Crystal, Symmetry, Case, Method, Remark, Result
HfZr3Sb2As2, P3m1, "Bi substituting for As (next to 6 Zr), 1 in 8", r2SCAN+SOC, -, density of states N(E) averaged over approximately EF ± 0.4 eV 0.335 states/eV per atom
iron aluminum germanide FeAlGe, No. 107, "Sb incorporated on the Ge sublattice, 1 in 9", PBEsol, -, density of states N(E) averaged over approximately EF ± 0.4 eV 0.367 states/eV per atom; spin polarization near EF 8.53 %; total spin moment ms of the cell 9.732 μ_B; maximum site-projected spin moment 1.232 μ_B
β-AuTi3, No. 223, "Cr incorporated on the Au sublattice, 1 in 8", r2SCAN, -, density of states N(E) averaged over approximately EF ± 0.4 eV 1.156 states/eV per atom
Zr3SnSe6Te2, P1, -, mBEEF, -, density of states N(E) averaged over approximately EF ± 0.4 eV 0.215 states/eV per atom
intermetallic La2Pd6Zn, No. 164, "neutral La vacancy defect, 27-atom cell", r2SCAN, -, density of states N(E) averaged over approximately EF ± 0.4 eV 0.340 states/eV per atom
yttrium iron germanide YFeGe2, No. 166, "neutral Y vacancy defect, 32-atom cell", HISS, not the ground state, density of states N(E) averaged over approximately EF ± 0.4 eV 0.243 states/eV per atom; spin polarization near EF -1.96 %; maximum site-projected spin moment 2.991 μ_B
tantalum ruthenium selenide Ta3RuSe8, No. 8, -, MS-PBEl, -, density of states N(E) averaged over approximately EF ± 0.4 eV 0.421 states/eV per atom
Hf4SSe3Te4, Pm, "neutral Hf vacancy (site 2 of 4), 24-atom cell", SCAN+rVV10, "doubtful: the cell, or its vacuum, may be too small for this result", density of states N(E) averaged over approximately EF ± 0.4 eV 0.308 states/eV per atom
Mo3Rh5, Amm2, "Ta substituting for Mo (site 3 of 3), 1 in 12", PBEsol, -, density of states N(E) averaged over approximately EF ± 0.4 eV 0.794 states/eV per atom
hafnium titanium vanadium sulfide Hf2TiV2S10, No. 164, -, HSE06, -, density of states N(E) averaged over approximately EF ± 0.4 eV 0.044 states/eV per atom; spin polarization near EF 45.62 %; maximum site-projected spin moment 1.164 μ_B
intermetallic Fe5Rh, No. 164, "neutral Fe vacancy defect (site 3 of 3), 36-atom cell", PBEsol, -, density of states N(E) averaged over approximately EF ± 0.4 eV 0.920 states/eV per atom; spin polarization near EF 1.09 %; total spin moment ms of the cell 79 μ_B; maximum site-projected spin moment 2.640 μ_B
yttrium indium oxide Y6In2O, No. 225, "neutral native O interstitial, 36-atom cell", vdW-DF-cx, -, density of states N(E) averaged over approximately EF ± 0.4 eV 0.827 states/eV per atom